Computed values

Calculations on InLa₃S in Pm-3m, No. 221 with PET-OMat-S (machine-learned potential) yield a polycrystalline longitudinal sound velocity of 3.868 km s⁻¹, a polycrystalline transverse sound velocity of 2.119 km s⁻¹ and a Θ_D (elastic) of 218.5 K.